## pristine W(110) against AlN(0001) whose top-layer Al atoms carry NH2 (75%) or NH3 (25%), initial uptake of tetrakis(dimethylamido)hafnium after the inhibitor aniline (100 Pa; a full layer wherever it stays), P_prec = 10 Pa
transition-state theory on optB88-vdW//r2SCAN+rVV10 (no better than guessing on published processes) results
remark: r2SCAN+rVV10 missed its lab check on sticking probabilities; first steps on ideal surfaces, not a film's selectivity; this approach missed its lab check on selectivity; uptake on W(110) is rough
log10 of the uptake rate on W(110) over that on AlN (150 °C): 2.9
log10 of the uptake rate on W(110) over that on AlN (250 °C): 1.9
log10 of the uptake rate on W(110) over that on AlN (350 °C): 1.2